Simulation summary

NbIr₃ (Pm3̄m), (001) plane strained biaxially by +1.5%
functional: r²SCAN
density of states within about 0.2 eV of the Fermi energy: 0.362 states/eV per atom
mean Fermi speed: 6.364 10⁵ m/s
E(ε) − E(0): 12.23 meV atom⁻¹
mean in-plane stress (negative in compression): 8.528 GPa

WRuPtPd (Pmmm)
functional: TM
density of states within about 0.2 eV of the Fermi energy: 0.884 states/eV per atom
mean Fermi speed: 3.170 10⁵ m/s

AuCd-type NbPt, shear strain of +1.8% between the [010] and [001] directions
functional: SG4
density of states within about 0.2 eV of the Fermi energy: 0.835 states/eV per atom
mean Fermi speed: 4.090 10⁵ m/s
E(ε) − E(0): 1.304 meV atom⁻¹
τ: 1.467 GPa

MgRh5 (R32), at 3 GPa
functional: PBEsol
density of states within about 0.2 eV of the Fermi energy: 1.397 states/eV per atom

Ti₂MoPd₃Ge₃ (Amm2)
functional: HSE06
density of states within about 0.2 eV of the Fermi energy: 0.482 states/eV per atom

CoAg₅ (P4/mmm)
functional: PBEsol
density of states within about 0.2 eV of the Fermi energy: 0.731 states/eV per atom
near-E_F spin polarization: -59.18 %
maximum atom-resolved spin moment: 1.793 Bohr magnetons

CaAgSn₃ (I4mm)
functional: HSE06
density of states within about 0.2 eV of the Fermi energy: 0.317 states/eV per atom
C11: 51.18 GPa
C12: 59.58 GPa
C13: 39.81 GPa
C33: 74.64 GPa
C44: 3.21 GPa

ZrTiN₂ (Pmmn)
functional: HSE06
density of states within about 0.2 eV of the Fermi energy: 0.304 states/eV per atom

Ru₅Cu (P6̄m2)
functional: rev-vdW-DF2
density of states within about 0.2 eV of the Fermi energy: 0.868 states/eV per atom

MgPtCu4 (F-43m)
functional: PBEsol
density of states within about 0.2 eV of the Fermi energy: 0.365 states/eV per atom
G_VRH: 57.35 GPa
VRH Young's modulus: 152.9 GPa
C11: 218.0 GPa
C12: 120.4 GPa
C44: 63.91 GPa

Pd7Hg (Fm-3m)
functional: LDA
density of states within about 0.2 eV of the Fermi energy: 1.465 states/eV per atom

Ga₃AlP₂Sb₂ (P3m1), ε_[112̄0] = +1%, uniaxial
functional: PBEsol
density of states within about 0.2 eV of the Fermi energy: 0.050 states/eV per atom
E(ε) − E(0): 0.683 meV atom⁻¹
uniaxial stress (tension positive): 0.896 GPa

TaSi4C5 (P3m1)
functional: HSE06
density of states within about 0.2 eV of the Fermi energy: 0.194 states/eV per atom

Co2FeGa (P4/mmm), on the lattice of Co2FeAl
functional: TM
density of states within about 0.2 eV of the Fermi energy: 0.352 states/eV per atom
mean Fermi speed: 4.356 10⁵ m/s
near-E_F spin polarization: 37.88 %
maximum atom-resolved spin moment: 2.753 Bohr magnetons

TiAg₂ (Cmmm)
functional: rVV10
density of states within about 0.2 eV of the Fermi energy: 0.933 states/eV per atom
near-E_F spin polarization: 21.30 %
maximum atom-resolved spin moment: 1.050 Bohr magnetons

La2NiSi3 (Pmm2), on the lattice of Sr2NiSi3
functional: r²SCAN
density of states within about 0.2 eV of the Fermi energy: 0.578 states/eV per atom
directionally averaged bare plasma frequency: 3.039 eV
directionally averaged resistivity–mean free path product: 21.72 10⁻¹⁶ Ω m²

LaFeCo₂ (R3̄m)
functional: HSE06
density of states within about 0.2 eV of the Fermi energy: 0.522 states/eV per atom
near-E_F spin polarization: -18.59 %
maximum atom-resolved spin moment: 3.151 Bohr magnetons

Au₄AgIn (C2/m), ε_[001] = -1.6%, uniaxial
functional: PBEsol
density of states within about 0.2 eV of the Fermi energy: 0.303 states/eV per atom
E(ε) − E(0): 0.481 meV atom⁻¹
uniaxial stress (tension positive): -0.795 GPa

Ta₃Pd₂ (I4/mmm), (001) plane strained biaxially by -1%
functional: PBEsol
density of states within about 0.2 eV of the Fermi energy: 0.667 states/eV per atom
mean in-plane stress (negative in compression): -2.962 GPa

SrPdCu₄ (P6̄m2)
functional: r²SCAN
density of states within about 0.2 eV of the Fermi energy: 0.281 states/eV per atom
directionally averaged bare plasma frequency: 4.853 eV
intraband plasma frequency ω_p (E ∥ ab): 4.789 eV
Drude plasma frequency for light polarized along c: 4.977 eV
directionally averaged resistivity–mean free path product: 15.80 10⁻¹⁶ Ω m²
basal-plane ρλ: 16.45 10⁻¹⁶ Ω m²

Pt₆ZnSb (Fm3̄m)
functional: SG4
density of states within about 0.2 eV of the Fermi energy: 0.611 states/eV per atom
G_VRH: 71.05 GPa
VRH Young's modulus: 194.1 GPa
C11: 311.6 GPa
C12: 205.5 GPa
C44: 86.36 GPa

NbPtAl2 (P4/mmm), +1.5% uniaxial strain along [001]
functional: LDA
density of states within about 0.2 eV of the Fermi energy: 0.451 states/eV per atom
mean Fermi speed: 4.342 10⁵ m/s

Y3Rh2Ag (P4/mmm)
functional: PBEsol
density of states within about 0.2 eV of the Fermi energy: 0.640 states/eV per atom
G_VRH: 27.09 GPa
VRH Young's modulus: 74.38 GPa
C11: 125.1 GPa
C12: 95.70 GPa
C13: 77.68 GPa

MnP-type NiGe, +1.6% biaxial strain in (010), no Poisson relaxation
functional: PBEsol
density of states within about 0.2 eV of the Fermi energy: 0.322 states/eV per atom
E(ε) − E(0): 6.356 meV atom⁻¹
mean in-plane stress (negative in compression): 4.658 GPa

WOBr3 (C2/m), -1% uniaxial strain along [100]
functional: rVV10
density of states within about 0.2 eV of the Fermi energy: 0.971 states/eV per atom

La2ZnGa (Pmm2)
functional: r²SCAN
density of states within about 0.2 eV of the Fermi energy: 0.753 states/eV per atom
mean Fermi speed: 2.854 10⁵ m/s
directionally averaged bare plasma frequency: 2.773 eV
directionally averaged resistivity–mean free path product: 20.86 10⁻¹⁶ Ω m²

Y₃S₂ (R3̄m)
functional: HSE06
density of states within about 0.2 eV of the Fermi energy: 0.654 states/eV per atom
G_VRH: 46.04 GPa
VRH Young's modulus: 115.0 GPa
C11: 140.1 GPa
C12: 30.06 GPa
C13: 54.58 GPa

MoIrGeSi (Cmmm)
functional: PBEsol
density of states within about 0.2 eV of the Fermi energy: 0.549 states/eV per atom
G_VRH: 73.05 GPa
VRH Young's modulus: 198.7 GPa
Poisson's ratio (Hill): 0.360
speed of sound (longitudinal, polycrystalline): 5.350 km s⁻¹
polycrystalline shear wave velocity: 2.500 km s⁻¹

HfZrTi₂N₄ (Cmmm)
functional: HSE06
remark: doubtful: the k-mesh, or the interpolation on it, may be too coarse
density of states within about 0.2 eV of the Fermi energy: 0.315 states/eV per atom

LaCdSi₂ (P3̄m1)
functional: SCAN
density of states within about 0.2 eV of the Fermi energy: 0.367 states/eV per atom

CaPtGeSi₂ (I4mm)
functional: AM05
density of states within about 0.2 eV of the Fermi energy: 0.272 states/eV per atom

Sc₃ZrCu₂ (P4/mmm)
functional: LDA (VWN)
density of states within about 0.2 eV of the Fermi energy: 0.954 states/eV per atom